Calculated properties

With r2SCAN+D3(BJ), we obtain for the (100) S2 Se2 Te1 Zn5 surface (Imm2) (8.0 Å thick film) an electron affinity of 3.44 eV.
With HSE06@PBE, we obtain for a sheet of GaTe (R3m) (2 layers) (remark: doubtful) an electron affinity of 3.77 eV.
With LDA, we obtain for the (112̄0) Al1 B1 N2 surface (P3m1) (10.0 Å thick film) an electron affinity of 2.66 eV.
With r2SCAN+rVV10, we obtain for the (11-20) surface of ilmenite NaBiO3 (R-3) (5.6 Å film) an electron affinity of 5.45 eV.